We ran r2SCAN-L on a P dopant on an O site in α-tellurium dioxide (P41212) (6.25% P) and found that its net spin magnetic moment per cell is 1 μB and its maximum spin magnetic moment on a single atom is 0.340 μB.

We ran r²SCAN on the (11-20) rhombohedral Li2HCl surface (R-3m) (5.0 Å film) and found that its film thickness (nucleus to nucleus) is 3.746 Å.

When Pb6Se5Te (P-3m1) is calculated with vdW-DF-C09, the calculated min. direct gap is 0.515 eV.

We ran HSE06 on a neutral P-on-Ti antisite in orthorhombic IrTiP (Pnma) (24-atom cell) and found that its density of states within about 0.4 eV of the Fermi energy is 0.235 states/eV per atom.

When a (11-20) slab of rhombohedral zinc metasilicate (ZnSiO3) (R3m) (11.0 Å film) is calculated with PBEsol, the IP is 6.84 eV.

When an Y dopant on a Ca site in scheelite calcium tungstate (12.5% Y) is calculated with r²SCAN, the lattice parameter a is 5.248 Å, the c is 11.31 Å, the average distance from the impurity site to the 8 nearest atoms is 2.366 Å and the volume change per atom is -0.847 %.

We ran TM on Ru4Cu3O12 (Im-3) and found that its density of states within about 0.4 eV of the Fermi energy is 0.696 states/eV per atom.

We ran MS0 on Ni4TeSSe6 (Cm) and found that its density of states within about 0.4 eV of the Fermi energy is 0.430 states/eV per atom.